DFT results

Calculations on the etch step (*O)3SiF + H2(g) → (*O)2SiHF + *OH (H2 breaking the Si-O back bond) on α-cristobalite SiO2(101) with 4.9 single silanols per nm² (1.63 nm² cell) with r2SCAN+rVV10 (remark: not checked against measurements) yield an initial-state adsorption energy Ead (negative for binding) of -0.07 eV, an E(product) − E(separated reactants) of 1.42 eV and a reaction energy ΔE at the best site identified (product minus isolated reactants) of 0.99 eV. Calculations on Al/Sc-terminated Al3Sc(111) with adsorbed CH3NH with RPBE//rev-vdW-DF2 (remark: the same calculation in rev-vdW-DF2 missed its lab check) yield a formation energy taking CH4(g), NH3(g) and H2(g) as reference states of 0.73 eV. Calculations on titanium replacing aluminum in zinc blende aluminium phosphide ([defect] = 1×10²⁰ cm⁻³, q = +1, ignoring scattering from mobile carriers) with r2SCAN + T-matrix and Boltzmann transport (remark: this method missed its lab check on dopants that give free carriers; the defect's scattering is probably a little low) yield a kL (T = 300 K, boundary scattering length 20 nm) of 11.3 W/m-K, a kL (T = 300 K, boundary scattering length 100 nm) of 23.3 W/m-K and a kL (T = 300 K, boundary scattering length 1000 nm) of 41.0 W/m-K. With HSE06 on r2SCAN geometries, we obtain for a Zn atom (bonded to 4 O; 2.90 Å from the defect) at interstitial H (charge +1; as a hydroxyl; nearest metals Ga at 2.6 Å, In at 2.6 Å, Zn at 2.6 Å, Zn at 2.9 Å and Ga at 3.2 Å) in amorphous InGaZnO4 (remark: such values missed their lab check; a learned potential made the glass; includes a lasting rearrangement of the glass) a ⁶⁷Zn quadrupolar coupling constant C_Q of 26.0 MHz. Calculations on GaN:Ge (P6₃mc) with [Ge] = 6.1×10²⁰ cm⁻³ (1.39% of Ga sites) (periodic charge-neutral doping, pristine r2SCAN lattice constants) with DFT-r2SCAN (remark: not checked against measurements) yield a spin–orbit coupling (SOC) contribution to the Fermi level position above the conduction band bottom for rigid-band filling of the pure host to the same electron density of 0.000 eV. With DFT-r2SCAN, we obtain for an interstitial hydrogen atom in beta-silicon nitride in P6_3/m (total magnetic moment 1 μB for q = 0 and 0 μB for q = -1, metastable configuration at q = -1) (remark: one charge is never the lowest (negative U); this method missed its lab check) an ε(0/-) − Ev of 2.24 eV and an Ec − ε(0/-) of 2.75 eV. With B2GP-PLYP-D3(BJ)//ωB97X-D3(BJ), we obtain for the gas-phase ion-pair formation e⁻ + NsBu2 → CH3CH2CH(CH3)N⁺ (rearranged) + CH3CHCH2CH3⁻ + e⁻ (parent molecule: di-sec-butylaminyl radical) (remark: not checked against measurements) a 0 K thermochemical limit for the reaction of 9.50 eV. With transition-state theory on r2SCAN-D4//PBE0-D3(BJ), we obtain for the gas-phase reaction BiH2(NHtBu) → BiH + tBuNH2 (remark: not checked against measurements; the products need a change of spin) a log10 of the first-order rate coefficient at the high-pressure limit, in s⁻¹, at 200 °C of -1.4, a log10 of the first-order rate coefficient at the high-pressure limit, in s⁻¹, at 300 °C of 1.2 and a log10 of the first-order rate coefficient at the high-pressure limit, in s⁻¹, at 400 °C of 3.0. Calculations on an H atom (neighbours Ga at 1.58 Å (which has 4 O); nearest O at 2.56 and 2.61 Å; H at 2.16 Å) at an O vacancy holding two H (charge 0; as two H on metals; the missing O was bonded to 2 Ga and 1 Zn; nearest metals Ga at 1.9 Å, Zn at 1.9 Å, Ga at 2.2 Å, Ga at 2.8 Å and In at 3.6 Å) in amorphous InGaZnO_x (In/Ga/Zn molar ratio 2/1/1) with HSE06 on r2SCAN geometries (remark: such values missed their lab check, which had only other elements; a learned potential made the glass; includes a lasting rearrangement of the glass) yield a nuclear quadrupole coupling constant C_Q of ²H of 0.072 MHz and a ηQ of 0.10. Calculations on Si(100)-(2×1) with one Cl on each dimer atom and adsorbed WOCl4 (undissociated, 0.85 molecules/nm²) with rev-vdW-DF2//r2SCAN+rVV10 (remark: not checked against measurements) yield an electronic adsorption energy ΔE_ads, exothermic negative of -0.40 eV. Calculations on a pair of neutral Pd and I atoms in vacuum (lowest state found, E(AB) − E(A) − E(B)) with scalar-relativistic MP2 (remark: not checked against measurements) yield a pair potential V(r) at r = 1 Å of 275.6 eV, a pair potential V(r) at r = 1.1 Å of 174.8 eV, a pair potential V(r) at r = 1.2 Å of 110.6 eV, a pair potential V(r) at r = 1.3 Å of 70.20 eV, a pair potential V(r) at r = 1.4 Å of 43.88 eV and a pair potential V(r) at r = 1.5 Å of 27.05 eV. With rev-vdW-DF2, we obtain for loss of one H atom from adsorbed CH3C(CH2)C(CH2)CH2 to the surface, forming CH3C(CH)C(CH2)CH2* and H*, on Al-terminated RuAl(100) a carbon-hydrogen distance in the activated complex (bond being broken) of 1.53 Å, a magnitude of the imaginary frequency at the transition state in the rigid-slab approximation of 841 cm-1, a net adsorbate charge at the transition state from Bader analysis of -2.28 e and an E_ZPE(TS) − E_ZPE(IS) of -0.18 eV.